Calculated properties

Q: What does r2SCAN give for the B27-TiB (210) surface?
A: The E_surf is 2.88 J/m².

Task: estimate the r2SCAN result for the intermetallic Nd3Cu3Bi4 (310) surface (I-43d, #220) (remark: may be polar).
Answer: E_surf 0.96 J/m²

Task: estimate the r2SCAN result for the Cu3Au-type Ni3Mn (100) surface.
Answer: E_surf 2.48 J/m²

Task: estimate the r2SCAN result for the ordered Na0.5Li0.5VO3 (021) surface (C2/c, #15).
Answer: E_surf 0.45 J/m²

Task: estimate the r2SCAN result for a (111) slab of calcium aluminum oxide (Ca4Al6O13) (I-43m, #217) (remark: may be polar).
Answer: E_surf 1.55 J/m²

Task: estimate the r2SCAN+U result for the (10-2) surface of BaMgCrF7 (P21/c).
Answer: E_surf 0.56 J/m²

Task: estimate the r2SCAN result for the (100) surface of TiCoBi (F-43m) (no spin) (remark: may be polar).
Answer: E_surf 1.96 J/m²

Task: estimate the r2SCAN result for a (011) slab of titanium nickel arsenide (Ti3Ni4As4) (Immm, #71).
Answer: E_surf 1.16 J/m²

Task: estimate the r2SCAN result for the intermetallic V4Mn3Os (110) surface (Pmmm, #47).
Answer: E_surf 2.65 J/m²

Q: What does r2SCAN give for the intermetallic Ti2Sn3 (010) surface (Cmce, #64)?
A: The E_surf is 1.15 J/m².

Q: What does r2SCAN give for the Bi2Ba3TeO9 (01-14) surface (P-3c1, #165)?
A: The E_surf is 0.70 J/m².

Task: estimate the r2SCAN result for the marcasite-type RuP2 (001) surface.
Answer: E_surf 1.84 J/m²